Calculated properties

Calculations on Ba₃SrNb₂O₉ [P-3m1, no. 164] with HSE06 yield a computed bandgap of 4.4 eV.
Calculations on a neutral Co-on-Al antisite defect (CoAl) in Heusler HfCo₂Al (32 atoms/cell) with r2SCAN (remark: doubtful) yield a net spin magnetisation per cell of 10.89 μB.